Simulation summary

Compound; System; Functional; Remark; Minimum bond length from adsorbed-species fluorine to surface molybdenum [Å]; Minimum bond length from adsorbed-species fluorine to surface silicon [Å]; d_max(Mo-F) within the adsorbate [Å]
MoF₆/Mo₃Si(110) (Si termination, N(CH₃)₂ precoverage 3.0 nm⁻²); lateral cell area: 1.35 nm²; rev-vdW-DF2; the layer rearranges into a higher form than its reference, and a lower one may exist; 2.14; 1.81; 2.15